K2H2IBr3 in P3m1 by DFT (r2SCAN) → volume per atom 38.7 Å^3/atom
ScHf4Ti in Amm2, +2.4% biaxial strain in the (100) plane, other dimensions held by PET-OMat-S (machine-learned potential) → elastic strain energy 17.44 meV per atom, average in-plane stress (σ<sub>xx</sub> + σ<sub>yy</sub>)/2 (tensile > 0) 5.074 GPa
InSeS in P21/c by revTPSS → direction-averaged hole mass m<sub>h</sub> (harmonic mean) 0.935 mₑ
Zr<sub>3</sub>ScAu<sub>4</sub> in No. 107 by rev-vdW-DF2 (remark: doubtful: it includes the strain energy of another functional's geometry) → energy relative to the composition-weighted average of ZrAu and ScAu in their P4/nmm forms 10.41 meV per atom